We ran HSE06, as a correction to r2SCAN+rVV10 on the (100) surface of Ag2HgSnTe2Se2 (space group C2) and found that its IP_HSE06 is 5.19 eV and its HSE06 electron affinity of the most stable surface is 4.69 eV.

When the (021) face of M-O₄TaY (space group C2/c) (against: SiC) is calculated with HSE06, as a correction to r2SCAN, the IP_HSE06 is 7.89 eV and the EA (HSE06) is 2.18 eV.

When the (11-20) surface of Ba6SrZr(BO3)6 (space group R-3) is calculated with HSE06, as a correction to r2SCAN, the IP_HSE06 is 4.67 eV and the EA (HSE06) is -1.21 eV.

We ran HSE06, as a correction to r2SCAN+rVV10 on the (100) face of Bi₂S₃ (space group Pnma) and found that its IP_HSE06 is 6.00 eV and its EA (HSE06) is 4.14 eV.